Simulation summary

According to transition-state theory with Eckart tunneling on PBE0-D3(BJ)//ωB97X-D3(BJ), the gas-phase reaction CH3CH2SH + Si(OH)3(Si(OH)3) → SiH(OH)3 + Si(OH)3(SCH2CH3) (second reactant: a molecular model of an oxygen vacancy, which is an Si-Si bond; surface modeled: silica) (remark: not checked against measurements) has a decadic logarithm of the reaction rate constant in cm³ per molecule per second at 100 °C in the high-pressure limit of -37.9, a decadic logarithm of the reaction rate constant in cm³ per molecule per second at 200 °C in the high-pressure limit of -33.3, a decadic logarithm of the reaction rate constant in cm³ per molecule per second at 300 °C in the high-pressure limit of -30.2 and a decadic logarithm of the reaction rate constant in cm³ per molecule per second at 400 °C in the high-pressure limit of -28.1.
According to transition-state theory with Eckart tunneling on r2SCAN-D4//ωB97X-D3(BJ), the gas-phase ligand exchange Pt(MeCp)(CH3)3 + SiH2I2 → Pt(MeCp)(CH3)2I + SiH2ICH3 (remark: not checked against measurements; part of the path wasn't followed, so the barrier may be higher) has a decadic logarithm of the reaction rate constant in cm³ per molecule per second at 100 °C in the high-pressure limit of -35.1, a decadic logarithm of the reaction rate constant in cm³ per molecule per second at 200 °C in the high-pressure limit of -31.3, a decadic logarithm of the reaction rate constant in cm³ per molecule per second at 300 °C in the high-pressure limit of -28.7 and a decadic logarithm of the reaction rate constant in cm³ per molecule per second at 400 °C in the high-pressure limit of -26.9.
According to transition-state theory with Eckart tunneling on CCSD(T)//ωB97X-D3(BJ), the gas-phase protolysis WOCl4 + N2H4 → WO(NH2NH)Cl3 + HCl (remark: the same calculation in ωB97M-V missed its lab check on rates; overstated, as the saddle lies below the reactants; its basis overbinds saddles with such heavy atoms, so the barrier is probably too low) has a decadic logarithm of the reaction rate constant in cm³ per molecule per second at 100 °C in the high-pressure limit of -12.2, a decadic logarithm of the reaction rate constant in cm³ per molecule per second at 200 °C in the high-pressure limit of -12.8, a decadic logarithm of the reaction rate constant in cm³ per molecule per second at 300 °C in the high-pressure limit of -13.1 and a decadic logarithm of the reaction rate constant in cm³ per molecule per second at 400 °C in the high-pressure limit of -13.2.
At the transition-state theory with Eckart tunneling on r2SCAN-D4//ωB97X-D3(BJ) level, the bimolecular gas-phase exchange ZrCl4 + Si2H6 → ZrHCl3 + SiH3SiH2Cl (remark: not checked against measurements) shows a decadic logarithm of the reaction rate constant in cm³ per molecule per second at 100 °C in the high-pressure limit of -30.4, a decadic logarithm of the reaction rate constant in cm³ per molecule per second at 200 °C in the high-pressure limit of -27.0, a decadic logarithm of the reaction rate constant in cm³ per molecule per second at 300 °C in the high-pressure limit of -24.8 and a decadic logarithm of the reaction rate constant in cm³ per molecule per second at 400 °C in the high-pressure limit of -23.2.
According to transition-state theory with Eckart tunneling on PBE0-D3(BJ)//ωB97X-D3(BJ), the bimolecular gas-phase abstraction step SiCl3 + SiH2Cl2 → SiCl4 + SiH2Cl has a decadic logarithm of the reaction rate constant in cm³ per molecule per second at 100 °C in the high-pressure limit of -21.7, a decadic logarithm of the reaction rate constant in cm³ per molecule per second at 200 °C in the high-pressure limit of -20.0, a decadic logarithm of the reaction rate constant in cm³ per molecule per second at 300 °C in the high-pressure limit of -18.8 and a decadic logarithm of the reaction rate constant in cm³ per molecule per second at 400 °C in the high-pressure limit of -18.0.
At the transition-state theory with Eckart tunneling on PBE0-D3(BJ)//ωB97X-D3(BJ) level, the gas-phase oxidative addition Pt(acac)2 + Si2H6 → Pt(SiH3)2(acac)2 (acac: acetylacetonate) (remark: the same calculation in ωB97M-V missed its lab check on rates; may be far slower at low pressure) shows a decadic logarithm of the reaction rate constant in cm³ per molecule per second at 100 °C in the high-pressure limit of -28.6, a decadic logarithm of the reaction rate constant in cm³ per molecule per second at 200 °C in the high-pressure limit of -25.6, a decadic logarithm of the reaction rate constant in cm³ per molecule per second at 300 °C in the high-pressure limit of -23.5 and a decadic logarithm of the reaction rate constant in cm³ per molecule per second at 400 °C in the high-pressure limit of -22.1.
At the transition-state theory with Eckart tunneling on PBE0-D3(BJ)//ωB97X-D3(BJ) (ωB97X-V for some structures) level, the gas-phase reaction RuO4 + Si(NH2)(OSiH3)3 → RuO3(OSi(OSiH3)3)(NH2) (second reactant: a molecular model of an amino group on oxide; surface modeled: silicon oxynitride) (remark: not checked against measurements; one step's saddle wasn't found in DFT) shows a decadic logarithm of the reaction rate constant in cm³ per molecule per second at 100 °C in the high-pressure limit of -27.0, a decadic logarithm of the reaction rate constant in cm³ per molecule per second at 200 °C in the high-pressure limit of -24.7, a decadic logarithm of the reaction rate constant in cm³ per molecule per second at 300 °C in the high-pressure limit of -23.3 and a decadic logarithm of the reaction rate constant in cm³ per molecule per second at 400 °C in the high-pressure limit of -22.2.
According to transition-state theory with Eckart tunneling on CCSD(T)//ωB97X-D3(BJ), the protonolysis reaction Zn(C2H5)2(g) + HCl(g) → Zn(C2H5)Cl(g) + C2H6(g) (remark: the same calculation in ωB97M-V missed its lab check on rates; its basis overbinds saddles with such heavy atoms, so the barrier is probably too low) has a decadic logarithm of the reaction rate constant in cm³ per molecule per second at 100 °C in the high-pressure limit of -16.6, a decadic logarithm of the reaction rate constant in cm³ per molecule per second at 200 °C in the high-pressure limit of -15.9, a decadic logarithm of the reaction rate constant in cm³ per molecule per second at 300 °C in the high-pressure limit of -15.4 and a decadic logarithm of the reaction rate constant in cm³ per molecule per second at 400 °C in the high-pressure limit of -15.0.
At the transition-state theory with Eckart tunneling on PW6B95-D3(BJ)//ωB97X-D3(BJ) level, the gas-phase ligand exchange MoHCp(CO)3 + AlH3 → MoH2(CO)3 + AlH2Cp (remark: not checked against measurements; in ωB97M-V at 300 °C it's limited by the products' separation, so only an upper bound; a species has a lower, rearranged form) shows a decadic logarithm of the reaction rate constant in cm³ per molecule per second at 100 °C in the high-pressure limit of -39.6, a decadic logarithm of the reaction rate constant in cm³ per molecule per second at 200 °C in the high-pressure limit of -32.6, a decadic logarithm of the reaction rate constant in cm³ per molecule per second at 300 °C in the high-pressure limit of -28.1 and a decadic logarithm of the reaction rate constant in cm³ per molecule per second at 400 °C in the high-pressure limit of -24.9.
At the transition-state theory with Eckart tunneling on PBE0-D3(BJ)//ωB97X-D3(BJ) level, the gas-phase oxidative addition of SiH4 to Rh(Me-amd)(CO)2 to give RhH(Me-amd)(SiH3)(CO)2 (Me-amd: N,N'-dimethylacetamidinate) (remark: the same calculation in ωB97M-V missed its lab check on rates; may be far slower at low pressure) shows a decadic logarithm of the reaction rate constant in cm³ per molecule per second at 100 °C in the high-pressure limit of -19.6, a decadic logarithm of the reaction rate constant in cm³ per molecule per second at 200 °C in the high-pressure limit of -18.3, a decadic logarithm of the reaction rate constant in cm³ per molecule per second at 300 °C in the high-pressure limit of -17.5 and a decadic logarithm of the reaction rate constant in cm³ per molecule per second at 400 °C in the high-pressure limit of -16.9.
According to transition-state theory with Eckart tunneling on ωB97M-V//ωB97X-D3(BJ), the gas-phase formation of Al(SiHCl2)(CH3)2 and H2 from AlH(CH3)2 and SiH2Cl2 by silylation (remark: not checked against measurements) has a decadic logarithm of the reaction rate constant in cm³ per molecule per second at 100 °C in the high-pressure limit of -29.4, a decadic logarithm of the reaction rate constant in cm³ per molecule per second at 200 °C in the high-pressure limit of -26.3, a decadic logarithm of the reaction rate constant in cm³ per molecule per second at 300 °C in the high-pressure limit of -24.3 and a decadic logarithm of the reaction rate constant in cm³ per molecule per second at 400 °C in the high-pressure limit of -22.8.
At the transition-state theory with Eckart tunneling on ωB97M-V//ωB97X-D3(BJ) level, the bimolecular gas-phase abstraction step SiCl3 + HfCl4 → SiCl4 + HfCl3 (remark: not checked against measurements; strong spin-orbit coupling is left out) shows a decadic logarithm of the reaction rate constant in cm³ per molecule per second at 100 °C in the high-pressure limit of -19.7, a decadic logarithm of the reaction rate constant in cm³ per molecule per second at 200 °C in the high-pressure limit of -18.7, a decadic logarithm of the reaction rate constant in cm³ per molecule per second at 300 °C in the high-pressure limit of -18.0 and a decadic logarithm of the reaction rate constant in cm³ per molecule per second at 400 °C in the high-pressure limit of -17.5.
According to transition-state theory with Eckart tunneling on CCSD(T)//ωB97X-D3(BJ), the abstraction reaction RhCl3 + H → RhCl2 + HCl in the gas phase (remark: not checked against measurements; in ωB97M-V at 300 °C it's limited by collisions, so only an upper bound; a ground state's spin is unsure; a large T1 diagnostic; needs a change of spin, so may be far slower; overstated, as the saddle lies below the reactants; its basis overbinds saddles with such heavy atoms, so the barrier is probably too low) has a log10 k (100 °C, doublet channel, high-pressure limit, k in cm³ molecule⁻¹ s⁻¹) of -8.7, a log10 k (200 °C, doublet channel, high-pressure limit, k in cm³ molecule⁻¹ s⁻¹) of -8.6, a log10 k (300 °C, doublet channel, high-pressure limit, k in cm³ molecule⁻¹ s⁻¹) of -8.6 and a log10 k (400 °C, doublet channel, high-pressure limit, k in cm³ molecule⁻¹ s⁻¹) of -8.5.
According to transition-state theory with Eckart tunneling on r2SCAN-D4//ωB97X-D3(BJ), the gas-phase oxidative addition Ru(tmm)(CO)2 + NH3 → RuH(NH2)(tmm)(CO)2 (tmm: trimethylenemethane) (remark: the same calculation in ωB97M-V missed its lab check on rates; may be far slower at low pressure; the pair may be trapped as a complex) has a decadic logarithm of the reaction rate constant in cm³ per molecule per second at 100 °C in the high-pressure limit of -24.5, a decadic logarithm of the reaction rate constant in cm³ per molecule per second at 200 °C in the high-pressure limit of -22.2, a decadic logarithm of the reaction rate constant in cm³ per molecule per second at 300 °C in the high-pressure limit of -20.6 and a decadic logarithm of the reaction rate constant in cm³ per molecule per second at 400 °C in the high-pressure limit of -19.5.
At the transition-state theory with Eckart tunneling on PBE0-D3(BJ)//ωB97X-D3(BJ) level, the homogeneous gas reaction in which CuCl oxidatively adds CH3CH2I to afford Cu(C2H5)ClI (remark: the same calculation in ωB97M-V missed its lab check on rates; a lower saddle may exist; needs a change of spin, so may be far slower; may be far slower at low pressure; the pair may be trapped as a complex; a path in another spin may be far faster; backside and radical paths weren't searched) shows a log10 of the high-pressure rate constant k_∞ (cm³ molecule⁻¹ s⁻¹) on the triplet potential energy surface at T = 100 °C of -34.2, a log10 of the high-pressure rate constant k_∞ (cm³ molecule⁻¹ s⁻¹) on the triplet potential energy surface at T = 200 °C of -29.7, a log10 of the high-pressure rate constant k_∞ (cm³ molecule⁻¹ s⁻¹) on the triplet potential energy surface at T = 300 °C of -26.7 and a log10 of the high-pressure rate constant k_∞ (cm³ molecule⁻¹ s⁻¹) on the triplet potential energy surface at T = 400 °C of -24.5.
At the transition-state theory with Eckart tunneling on PW6B95-D3(BJ)//ωB97X-D3(BJ) level, the gas-phase reaction SiCl3(CH2CH2CH3) + cyclo[NHSiH2NHSiH2] → SiCl2(CH2CH2CH3)(NHSiH2NHSiH2Cl) (second reactant: a molecular model of a silazane ring of two Si; surface modeled: silicon nitride) (remark: not checked against measurements; a structure keeps a stray imaginary mode; part of the path wasn't followed, so the barrier may be higher) shows a decadic logarithm of the reaction rate constant in cm³ per molecule per second at 100 °C in the high-pressure limit of -20.1, a decadic logarithm of the reaction rate constant in cm³ per molecule per second at 200 °C in the high-pressure limit of -19.2, a decadic logarithm of the reaction rate constant in cm³ per molecule per second at 300 °C in the high-pressure limit of -18.7 and a decadic logarithm of the reaction rate constant in cm³ per molecule per second at 400 °C in the high-pressure limit of -18.2.
According to transition-state theory with Eckart tunneling on ωB97M-V//ωB97X-D3(BJ), the gas-phase reaction Ru(C2H5)Cp(CO)2 + Si(OH)(OSiH3)3 → RuCp(OH)(CO)2 + Si(OSiH3)3(CH2CH3) (second reactant: a molecular model of a lone silanol; surface modeled: silica) (remark: not checked against measurements) has a decadic logarithm of the reaction rate constant in cm³ per molecule per second at 100 °C in the high-pressure limit of -49.3, a decadic logarithm of the reaction rate constant in cm³ per molecule per second at 200 °C in the high-pressure limit of -42.7, a decadic logarithm of the reaction rate constant in cm³ per molecule per second at 300 °C in the high-pressure limit of -38.4 and a decadic logarithm of the reaction rate constant in cm³ per molecule per second at 400 °C in the high-pressure limit of -35.3.
At the transition-state theory with Eckart tunneling on CCSD(T)//ωB97X-D3(BJ) level, the gas-phase oxidative addition IrCl(CO)2 + H2 → IrH2Cl(CO)2 (remark: the same calculation in ωB97M-V missed its lab check on rates; overstated, as the saddle lies below the reactants; may be far slower at low pressure; its basis overbinds saddles with such heavy atoms, so the barrier is probably too low) shows a decadic logarithm of the reaction rate constant in cm³ per molecule per second at 100 °C in the high-pressure limit of -9.4, a decadic logarithm of the reaction rate constant in cm³ per molecule per second at 200 °C in the high-pressure limit of -9.8, a decadic logarithm of the reaction rate constant in cm³ per molecule per second at 300 °C in the high-pressure limit of -10.1 and a decadic logarithm of the reaction rate constant in cm³ per molecule per second at 400 °C in the high-pressure limit of -10.3.
At the transition-state theory with Eckart tunneling on PBE0-D3(BJ)//ωB97X-D3(BJ) level, the gas-phase silylation Hf(CH3O)4 + SiH4 → Hf(CH3O)3(SiH3) + CH3OH (remark: not checked against measurements) shows a decadic logarithm of the reaction rate constant in cm³ per molecule per second at 100 °C in the high-pressure limit of -31.0, a decadic logarithm of the reaction rate constant in cm³ per molecule per second at 200 °C in the high-pressure limit of -26.9, a decadic logarithm of the reaction rate constant in cm³ per molecule per second at 300 °C in the high-pressure limit of -24.2 and a decadic logarithm of the reaction rate constant in cm³ per molecule per second at 400 °C in the high-pressure limit of -22.3.
According to transition-state theory with Eckart tunneling on PW6B95-D3(BJ)//ωB97X-D3(BJ), the protonolysis reaction TaBr5(g) + N2H4(g) → Ta(NH2NH)Br4(g) + HBr(g) (remark: the same calculation in ωB97M-V missed its lab check on rates; overstated, as the saddle lies below the reactants) has a decadic logarithm of the reaction rate constant in cm³ per molecule per second at 100 °C in the high-pressure limit of -12.6, a decadic logarithm of the reaction rate constant in cm³ per molecule per second at 200 °C in the high-pressure limit of -13.2, a decadic logarithm of the reaction rate constant in cm³ per molecule per second at 300 °C in the high-pressure limit of -13.6 and a decadic logarithm of the reaction rate constant in cm³ per molecule per second at 400 °C in the high-pressure limit of -13.8.
According to transition-state theory with Eckart tunneling on r2SCAN-D4//ωB97X-D3(BJ), the gas-phase reaction MoO2Br2 + Si(OSiH3)3 → MoO2Br + SiBr(OSiH3)3 (second reactant: a molecular model of an E′ centre, which is a threefold Si with an unpaired electron; surface modeled: silica) (remark: not checked against measurements; the pair has a much lower bound form, so the molecule may stay on the site instead; part of the path wasn't followed, so the barrier may be higher; overstated, as the saddle lies below the reactants; another path may be far faster) has a decadic logarithm of the reaction rate constant in cm³ per molecule per second at 100 °C in the high-pressure limit of -14.1, a decadic logarithm of the reaction rate constant in cm³ per molecule per second at 200 °C in the high-pressure limit of -14.6, a decadic logarithm of the reaction rate constant in cm³ per molecule per second at 300 °C in the high-pressure limit of -14.9 and a decadic logarithm of the reaction rate constant in cm³ per molecule per second at 400 °C in the high-pressure limit of -15.1.
According to transition-state theory with Eckart tunneling on ωB97M-V//ωB97X-D3(BJ), the gas-phase abstraction Nb((CH3)3CN)(N(CH3)2)3 + H → Nb((CH3)3CN)(CH3NCH2)(N(CH3)2)2 + H2 (remark: not checked against measurements) has a decadic logarithm of the reaction rate constant in cm³ per molecule per second at 100 °C in the high-pressure limit of -12.4, a decadic logarithm of the reaction rate constant in cm³ per molecule per second at 200 °C in the high-pressure limit of -11.9, a decadic logarithm of the reaction rate constant in cm³ per molecule per second at 300 °C in the high-pressure limit of -11.6 and a decadic logarithm of the reaction rate constant in cm³ per molecule per second at 400 °C in the high-pressure limit of -11.4.
According to transition-state theory with Eckart tunneling on r2SCAN-D4//ωB97X-D3(BJ), the homogeneous gas reaction in which Ru(CO)4 oxidatively adds NH3 to afford RuH(NH2)(CO)4 (remark: the same calculation in ωB97M-V missed its lab check on rates; may be far slower at low pressure) has a decadic logarithm of the reaction rate constant in cm³ per molecule per second at 100 °C in the high-pressure limit of -23.4, a decadic logarithm of the reaction rate constant in cm³ per molecule per second at 200 °C in the high-pressure limit of -21.4, a decadic logarithm of the reaction rate constant in cm³ per molecule per second at 300 °C in the high-pressure limit of -19.9 and a decadic logarithm of the reaction rate constant in cm³ per molecule per second at 400 °C in the high-pressure limit of -18.9.
According to transition-state theory with Eckart tunneling on PW6B95-D3(BJ)//ωB97X-D3(BJ), the bimolecular gas-phase exchange IrH(CO)4 + Al(CH3)3 → Ir(CH3)(CO)4 + AlH(CH3)2 (remark: not checked against measurements) has a decadic logarithm of the reaction rate constant in cm³ per molecule per second at 100 °C in the high-pressure limit of -38.4, a decadic logarithm of the reaction rate constant in cm³ per molecule per second at 200 °C in the high-pressure limit of -33.4, a decadic logarithm of the reaction rate constant in cm³ per molecule per second at 300 °C in the high-pressure limit of -30.1 and a decadic logarithm of the reaction rate constant in cm³ per molecule per second at 400 °C in the high-pressure limit of -27.7.
At the transition-state theory with Eckart tunneling on CCSD(T)//ωB97X-D3(BJ) level, the bimolecular gas-phase abstraction step NH2 + AlH(CH3)2 → NH3 + AlH(CH2)(CH3) (remark: this method's rates of abstraction were about tenfold off measurements; overstated, as the saddle lies below the reactants) shows a decadic logarithm of the reaction rate constant in cm³ per molecule per second at 100 °C in the high-pressure limit of -10.1, a decadic logarithm of the reaction rate constant in cm³ per molecule per second at 200 °C in the high-pressure limit of -10.8, a decadic logarithm of the reaction rate constant in cm³ per molecule per second at 300 °C in the high-pressure limit of -11.1 and a decadic logarithm of the reaction rate constant in cm³ per molecule per second at 400 °C in the high-pressure limit of -11.4.
According to transition-state theory with Eckart tunneling on CCSD(T)//ωB97X-D3(BJ), the formation of SiHCl2SiCl3 from SiHCl3 and SiCl2 via gas-phase insertion (remark: the same calculation in ωB97M-V missed its lab check on rates; may be far slower at low pressure) has a decadic logarithm of the reaction rate constant in cm³ per molecule per second at 100 °C in the high-pressure limit of -23.2, a decadic logarithm of the reaction rate constant in cm³ per molecule per second at 200 °C in the high-pressure limit of -21.5, a decadic logarithm of the reaction rate constant in cm³ per molecule per second at 300 °C in the high-pressure limit of -20.3 and a decadic logarithm of the reaction rate constant in cm³ per molecule per second at 400 °C in the high-pressure limit of -19.5.
According to transition-state theory with Eckart tunneling on PBE0-D3(BJ)//ωB97X-D3(BJ), the gas-phase oxidative addition RhCl(CO)2 + SiH2Cl2 → Rh(SiH2Cl)Cl2(CO)2 (remark: the same calculation in ωB97M-V missed its lab check on rates; overstated, as the saddle lies below the reactants; may be far slower at low pressure) has a decadic logarithm of the reaction rate constant in cm³ per molecule per second at 100 °C in the high-pressure limit of -11.5, a decadic logarithm of the reaction rate constant in cm³ per molecule per second at 200 °C in the high-pressure limit of -12.4, a decadic logarithm of the reaction rate constant in cm³ per molecule per second at 300 °C in the high-pressure limit of -12.9 and a decadic logarithm of the reaction rate constant in cm³ per molecule per second at 400 °C in the high-pressure limit of -13.2.
According to transition-state theory with Eckart tunneling on PW6B95-D3(BJ)//ωB97X-D3(BJ), the gas-phase abstraction Ru(chd)(CO)3 + OH → Ru(cyclo[CH2CHCHCHCHCH])(CO)3 + H2O (chd: 1,3-cyclohexadiene) (remark: not checked against measurements; overstated, as the saddle lies below the reactants) has a decadic logarithm of the reaction rate constant in cm³ per molecule per second at 100 °C in the high-pressure limit of -10.8, a decadic logarithm of the reaction rate constant in cm³ per molecule per second at 200 °C in the high-pressure limit of -11.2, a decadic logarithm of the reaction rate constant in cm³ per molecule per second at 300 °C in the high-pressure limit of -11.4 and a decadic logarithm of the reaction rate constant in cm³ per molecule per second at 400 °C in the high-pressure limit of -11.5.
At the transition-state theory with Eckart tunneling on r2SCAN-D4//ωB97X-D3(BJ) level, the gas-phase reaction Si(CH3)3(N(CH3)2) + Si(OH)(OSiH3)3 → Si(OH)(CH3)3 + Si(OSiH3)3(N(CH3)2) (second reactant: a molecular model of a lone silanol; surface modeled: silica) (remark: not checked against measurements; part of the path wasn't followed, so the barrier may be higher) shows a decadic logarithm of the reaction rate constant in cm³ per molecule per second at 100 °C in the high-pressure limit of -30.6, a decadic logarithm of the reaction rate constant in cm³ per molecule per second at 200 °C in the high-pressure limit of -28.2, a decadic logarithm of the reaction rate constant in cm³ per molecule per second at 300 °C in the high-pressure limit of -26.6 and a decadic logarithm of the reaction rate constant in cm³ per molecule per second at 400 °C in the high-pressure limit of -25.5.
At the transition-state theory with Eckart tunneling on ωB97M-V//ωB97X-D3(BJ) level, the bimolecular gas-phase exchange SiCl4 + Al(C2H5)3 → SiCl3CH2CH3 + Al(C2H5)2Cl (remark: not checked against measurements) shows a decadic logarithm of the reaction rate constant in cm³ per molecule per second at 100 °C in the high-pressure limit of -26.3, a decadic logarithm of the reaction rate constant in cm³ per molecule per second at 200 °C in the high-pressure limit of -24.1, a decadic logarithm of the reaction rate constant in cm³ per molecule per second at 300 °C in the high-pressure limit of -22.6 and a decadic logarithm of the reaction rate constant in cm³ per molecule per second at 400 °C in the high-pressure limit of -21.5.
According to transition-state theory with Eckart tunneling on PW6B95-D3(BJ)//ωB97X-D3(BJ), the gas-phase protolysis MoO2Cl2 + HN(CH3)2 → MoO2(N(CH3)2)Cl + HCl (remark: the same calculation in ωB97M-V missed its lab check on rates) has a decadic logarithm of the reaction rate constant in cm³ per molecule per second at 100 °C in the high-pressure limit of -20.8, a decadic logarithm of the reaction rate constant in cm³ per molecule per second at 200 °C in the high-pressure limit of -19.5, a decadic logarithm of the reaction rate constant in cm³ per molecule per second at 300 °C in the high-pressure limit of -18.6 and a decadic logarithm of the reaction rate constant in cm³ per molecule per second at 400 °C in the high-pressure limit of -17.9.
At the transition-state theory with Eckart tunneling on PW6B95-D3(BJ)//ωB97X-D3(BJ) level, the gas-phase reaction Al(CH3)3 + HOSiH2OSiH2OH → Al(OSiH2OSiH2OH)(CH3)2 + CH4 (second reactant: a molecular model of a pair of neighbouring silanols; surface modeled: silica) (remark: not checked against measurements; a proton relay through the neighboring OH wasn't searched, and can be far lower; overstated, as the saddle lies below the reactants) shows a decadic logarithm of the reaction rate constant in cm³ per molecule per second at 100 °C in the high-pressure limit of -12.2, a decadic logarithm of the reaction rate constant in cm³ per molecule per second at 200 °C in the high-pressure limit of -12.9, a decadic logarithm of the reaction rate constant in cm³ per molecule per second at 300 °C in the high-pressure limit of -13.4 and a decadic logarithm of the reaction rate constant in cm³ per molecule per second at 400 °C in the high-pressure limit of -13.7.